First-principles data

crystal & symmetry & system & functional & result \\
\hline
Hf6Pd7Al16 & Fm-3m & - & r²SCAN & mean Bader basin volume (Hf) 16.7 Å³; mean Bader basin volume (Pd) 29.9 Å³; mean Bader basin volume (Al) 9.8 Å³ \\
InAgTl₂F₆ & Fm-3m & - & r²SCAN & energy above hull 15 meV/atom; cohesive energy 3.62 eV/atom; density 7.05 g/cm³; formation energy with spin-orbit coupling -2.106 eV/atom \\
KFrH₄ & P1 & - & r²SCAN & hole mass (at 14° from the normal to the bc plane) 1.4 m_e; hole mass (at 16° from c) 2.4 m_e; hole mass (at 6° from b) 3.4 m_e \\
TaHgS₂ & R-3m & - & r²SCAN+rVV10 & nearest neighbours (Ta–S) 2.47 Å; nearest neighbours (Hg–Hg) 3.34 Å \\
AlPd₄Ge & Pmc2₁ & - & r²SCAN & electrons per atom (filled shells, Pd 4d) 9.3; band centre from the Fermi level (filled shells, Pd 4d) -3.37 eV; electrons per atom (filled shells, Al 3p) 2.0; band centre from the Fermi level (filled shells, Al 3p) -3.86 eV; electrons per atom (filled shells, Ge 4s) 1.4; band centre from the Fermi level (filled shells, Ge 4s) -9.47 eV \\
In₄RhSc₅ & P4/mmm & - & r²SCAN & interband ε2 (0.5 eV) 44; interband ε2 (0.75 eV) 29; interband ε2 (1 eV) 25; interband ε2 (1.25 eV) 21; interband ε2 (1.5 eV) 18; interband ε2 (2 eV) 16 \\
AlCrV & P3m1 & - & r²SCAN & electrons per atom (filled shells, V 3d) 4.0; band centre from the Fermi level (filled shells, V 3d) -1.20 eV; electrons per atom (filled shells, Cr 3d) 5.2; band centre from the Fermi level (filled shells, Cr 3d) -1.61 eV; electrons per atom (filled shells, Al 3p) 2.5; band centre from the Fermi level (filled shells, Al 3p) -3.06 eV \\
Ga₂RuLa₆ & P-62m & 99Ru Mössbauer resonance & r²SCAN & isomer shift against Ru metal (Ru) 0.10 mm/s; quadrupole coupling (Ru) -0.12 mm/s; field gradient Vzz (Ru) -1.57 ×10²¹ V/m²; field gradient's asymmetry (Ru) 0.00 \\